{"compound": "bond scission of adsorbed Al(CH3)Cl2 that gives Al(CH3)Cl* and Cl* on ruthenium (0001)", "method": "harmonic transition-state theory on rev-vdW-DF2", "remark": "this method missed its lab check on barriers; the path may not begin at the reactant's pose; no saddle, as the path falls straight to the products", "log10 k_b (s⁻¹ per site, unit coverages) at 300 °C": 10.1, "reactive sticking coefficient at 300 °C (log10)": 0.0}
{"compound": "*MoBr4 → *MoBr3 + *Br on Mo(110) predosed with bromine to 5.3 atoms nm⁻²", "system": "cell cross-section 1.12 nm^2", "method": "harmonic transition-state theory on optB88-vdW//rev-vdW-DF2", "remark": "the same calculation in rev-vdW-DF2 missed its lab check on clean surfaces' barriers; the layer rearranges into a higher form than its reference, and a lower one may exist; the barrier may be too high, as the path starts above the reactants' lowest state; no saddle, and the path may rise further", "log10 k_b (s⁻¹ per site, unit coverages) at 300 °C": 2.1}
{"compound": "CNH(ads) → CN(ads) + H(ads) on hexagonal MoSi2(10-11) (Si termination)", "method": "harmonic transition-state theory on r²SCAN+rVV10//rev-vdW-DF2", "remark": "the same calculation in rev-vdW-DF2 missed its lab check on barriers; the surface itself rearranges", "log10 k_b (s⁻¹ per site, unit coverages) at 300 °C": 1.0}